First-principles data

(100)-oriented β-ZrF₄ surface, reaction Zr* + 4 F* + Al(CH3)3(g) → Zr vacancy + ZrF3(CH3)(g) + AlF(CH3)2(g) at a top Zr atom (originally bonded to 6 F), 1.54 nm² cell | rev-vdW-DF2//r²SCAN+rVV10 (remark: r2SCAN+rVV10 missed its lab check on which materials etch) | overall reaction energy per atom removed: 2.79 eV
amorphous InGaZnO4, In atom (bonded to 5 O; 3.43 Å from the defect) at interstitial H (charge -1; as H on metal; nearest metals Zn at 1.7 Å, Ga at 1.7 Å, Ga at 3.1 Å, In at 3.4 Å and In at 3.4 Å) | r2SCAN meta-GGA (remark: not checked against measurements; a learned potential made the glass; usually not the lowest form at this charge; includes a lasting rearrangement of the glass; without the cell's charged background, about 0.2 eV higher per unit of positive charge; with the core hole its sign may differ) | initial-state In 1s binding-energy shift (relative to its element's mean in the defect-free film): 0.20 eV | initial-state In 1s binding-energy shift (relative to the same atom without the defect): -0.07 eV
RuAl(110) + 8.0 O/nm² (adsorbed on the bare surface), removal of one surface atom as Ru(g), 1.00 nm² cell | r²SCAN+rVV10 (remark: not checked against measurements; a rebuilt layer, which a real surface needn't reach; an upper bound; r2SCAN+rVV10's magnetism here may be an artefact) | removal energy (at the easiest site found, with any ligands taken from the surface): 7.45 eV
ligand-transfer intermediate in the gas-phase reaction NbI₅ + AlH(CH₃)₂ → NbHI₄ + Al(CH₃)₂I, singlet, with both the old and the new bonds | ωB97X-D3(BJ) | Nb-I distance (bond that the reaction breaks): 2.89 Å | Nb-I Mayer bond order (bond that the reaction breaks): 0.72 | Al-H distance (bond that the reaction breaks): 1.73 Å | Al-H Mayer bond order (bond that the reaction breaks): 0.32 | Nb-H distance (bond that the reaction forms): 1.83 Å | Nb-H Mayer bond order (bond that the reaction forms): 0.55
aqueous Si-N bond scission in Si(NH₂)₃-NHSi(OH)₃ (a cluster representing silicon nitride) by HF in the presence of H₃O⁺, 3 further explicit waters, etchant at 1 mol/L, its parts already together, associative path | PBE0-D3(BJ)/SMD//B3LYP-D4 (remark: this method missed its lab check) | Gibbs energy of the fourth intermediate relative to the separated reactants (adduct, 25 °C): -150.7 kJ/mol | Gibbs energy of the fifth transition state relative to the separated reactants (2 H transfers, 25 °C): -83.0 kJ/mol | Gibbs energy of the fifth intermediate relative to the separated reactants (adduct, 25 °C): -120.9 kJ/mol | Gibbs energy of the sixth transition state relative to the separated reactants (2 H transfers, 25 °C): -110.3 kJ/mol | Gibbs energy of the sixth intermediate relative to the separated reactants (adduct, 25 °C): -144.4 kJ/mol | Gibbs energy of the seventh intermediate relative to the separated reactants (adduct, 25 °C): -130.4 kJ/mol
the gas-phase reaction HfCl3(OiPr) → HfCl3(OH) + propene | PBE0-D3(BJ) (remark: not checked against measurements) | reaction enthalpy at 298 K: 87.1 kJ/mol | reaction entropy at 298 K and 1 bar: 169 J/(mol K)
freestanding 2H-MoS₂ (monolayer, 4% biaxial tensile strain) with one S interstitial inside the sheet | HSE06 hybrid DFT (remark: the same atoms are lower as another defect; not checked against measurements) | binding energy of the free neutral atom to the sheet (positive if bound): -1.71 eV
Si(NHSiH₃)₃-NH₂ + 2 HF reaction in water (Si–N cleavage, silicon nitride cluster model), 3 further explicit waters, etchant at 1 mol/L, its parts already together, associative path | LC-ωPBE-D3(BJ)/SMD//B3LYP-D4 (remark: this method missed its lab check) | Gibbs energy of the reactant complex relative to the separated reactants (25 °C): -13.8 kJ/mol | Gibbs energy of the first transition state relative to the separated reactants (Si-F forms, 25 °C): 18.5 kJ/mol | Gibbs energy of the intermediate relative to the separated reactants (adduct, 25 °C): -32.3 kJ/mol | Gibbs energy of the second transition state relative to the separated reactants (Si-N breaks, 25 °C): -10.4 kJ/mol | Gibbs energy of the product complex relative to the separated reactants (25 °C): -84.3 kJ/mol
tricarbonyl(1,3-cyclohexadiene)ruthenium adsorbed on bare Co(0001), coverage 1.19 per nm², intact | rev-vdW-DF2 | shortest bond from adsorbate Ru to surface Co: 2.54 Å
antipolar orthorhombic (Pbca) ZrO2 with Ce on 6.25% of the cation sites, with the dopants filling adjacent cation planes in turn, normal to the polar phase's c axis, stress-free, Zr30Ce2O64 cell | DFT-LDA | shortest edge of the pseudocubic cell: 5.018 Å | middle edge of the pseudocubic cell: 5.055 Å | longest edge of the pseudocubic cell: 5.227 Å
α-cristobalite SiO₂(101) slab with single (Q3) silanols at a coverage of 4.9 nm⁻², Cl atom (in AlClH2N; bonded to Al) of the adsorbed product of the step O-AlCl2* + NH3 → O-AlCl(NH2)* + HCl (earlier: AlCl3 monomer binds at O-H and loses Cl as HCl), coverage 0.61 per nm² | HSE06 ΔSCF on r²SCAN+rVV10 geometries (remark: not checked against measurements; the product may have lower forms) | core-level Cl 2p3/2 binding-energy shift (relative to Cl bonded to Al in gaseous AlCl3): -1.37 eV
wurtzite GaN (space group P63mc), interstitial N, charge +1, spin 1, about Cs symmetry, nucleus: N with 4 Ga at 1.90 to 1.96 Å, 2.85 Å from the atom with the most spin, mean of 2 alike | HSE06 hybrid DFT | principal ¹⁴N hyperfine value (smallest in size): 2.48 MHz | principal ¹⁴N hyperfine value (middle in size): 2.50 MHz | principal ¹⁴N hyperfine value (largest in size): 5.02 MHz | core-polarization part of the isotropic ¹⁴N hyperfine coupling: -0.69 MHz
IrF₆* → IrF₅* + F* on Ir(111) precovered with 3.9 NH/nm², 1.03 nm² cell | rev-vdW-DF2 (remark: the layer has a lower arrangement that the search missed; the barrier may be far too high, as the path may not begin at the reactant's lowest pose; the search may have missed a lower arrangement of the layer) | Ir-F distance in the transition state (breaking bond): 2.63 Å | magnitude of the transition state's imaginary frequency (rigid slab): 104 cm-1 | net Bader charge on the adsorbate in the transition state: -1.59 e | zero-point correction to the forward barrier: -0.01 eV
the gas-phase dissociative electron attachment e⁻ + CF3CHF → CF3CH + F⁻, parent molecule: 1,2,2,2-tetrafluoroethyl radical | r²SCAN-D4//ωB97X-D3(BJ) (remark: not checked against measurements) | thermochemical threshold energy at 0 K: 1.82 eV
Mg/Zr co-substituted wurtzite GaN with cation-site fractions of 4.17% Mg and 4.17% Zr, stress-free, one quasi-random Ga44Mg2Zr2N48 cell | r²SCAN+rVV10 | effective coordination number of Ga: 4.0 | mean bond length of Ga: 1.947 Å | effective coordination number of Mg: 4.0 | mean bond length of Mg: 2.045 Å | effective coordination number of Zr: 4.0 | mean bond length of Zr: 2.056 Å
one W atom on free-standing pristine monolayer GaSe, where it lands | r²SCAN+rVV10 | Bader charge of W: 0.31 e | Hirshfeld moment of W: 4.83 μB | net spin moment: 6 μB | shortest W-Se distance: 2.82 Å
wurtzite AlN with Zr on 6.25% of the cation sites and compensating vacancies on 2.08% of the cation sites, stress-free, one quasi-random Al44Zr3N48 cell | r²SCAN+rVV10 | effective coordination number of Al: 4.0 | mean bond length of Al: 1.892 Å | effective coordination number of Zr: 3.9 | mean bond length of Zr: 2.055 Å | effective coordination number of N: 3.9 | mean bond length of N: 1.898 Å
Σ5 (001) twist grain boundary in bcc Mo | GGA-PBEsol (remark: not checked against measurements) | work of separation: 5.04 J/m²
fluorinated wz-ZnO(101̄0), 11.9 F nm⁻², ligand transfer F* + SOCl2 → Cl* + SOFCl, which hands Cl to a top Zn atom (originally bonded to 4 F and 1 O), 1.34 nm² cell | r²SCAN+rVV10 (remark: this method missed its lab check on barriers; the surface is metastable, as it has a lower form) | activation barrier (from the adsorbed state): 0.61 eV | transition-state energy (relative to the separated reactants): 0.00 eV | reverse barrier (from the adsorbed products): 0.47 eV
H added to a threefold-coordinated C atom (bonded to three Si) near the interface of SiO₂ with the polar surfaces of 4H-SiC, 1.0 Å into the 4H-SiC from interface 2, the C face, (000-1), of 4H-SiC against SiO2 | r2SCAN meta-GGA (remark: one site in one model; a lower structure may be missing; the same calculation in HSE06 missed its lab check) | passivation reaction energy (negative if exothermic) exchanging atoms with H2 molecules (Fermi level at mid-gap of 4H-SiC): -2.08 eV
4H-SiC:Ge (P63mc, 0.781% of C sites, [Ge] = 3.8×10²⁰ cm⁻³), periodic array of neutral dopants, site beside 4 Si (quasi-cubic), at the undoped r2SCAN lattice, site symmetry 3m, no spin-orbit coupling | LAK on r²SCAN geometries (remark: not checked against measurements; another form is close in energy, and other methods may prefer it) | shift of the conduction band edge on doping (aligned at the host's cores): -0.009 eV | spectral weight kept by the conduction band edge: 92 % | share of the conduction band edge on Ge: 0.8 %
aluminum cluster (n = 3) on a monolayer WS₂ support, lowest form found, unreacted with the surface | GGA-PBEsol (remark: the same calculation in r2SCAN+rVV10 missed its lab check) | binding energy per atom against isolated adatoms (positive if bound): 0.56 eV | energy to detach one atom as an isolated adatom: 1.15 eV | energy per atom relative to the bulk metal: 1.93 eV | binding energy per atom against free atoms (positive if bound): 1.88 eV
the gas-phase reaction Fe(hfac)3 + H2O → Fe(OH)(hfac)2 + Hhfac, hfac: hexafluoroacetylacetonato | transition-state theory on r²SCAN-D4//PBE0-D3(BJ) (remark: not checked against measurements; the saddle lies below the separated products; a ground state's spin is unsure; the barrier from the reactants' complex may be much higher) | log10 of the rate per molecule in s⁻¹ under 100 Pa of the co-reactant (200 °C): -4.8 | log10 of the rate per molecule in s⁻¹ under 100 Pa of the co-reactant (300 °C): -3.5 | log10 of the rate per molecule in s⁻¹ under 100 Pa of the co-reactant (400 °C): -2.6
ZrO₂ with the monoclinic P21/c structure, Er acceptors on 12.5% of the cation sublattice, O-site vacancies (3.12%) providing charge compensation, stress-free, one quasi-random Zr28Er4O62 cell | DFT-LDA (remark: not checked against measurements) | shortest edge of the pseudocubic cell: 5.131 Å | middle edge of the pseudocubic cell: 5.184 Å | longest edge of the pseudocubic cell: 5.272 Å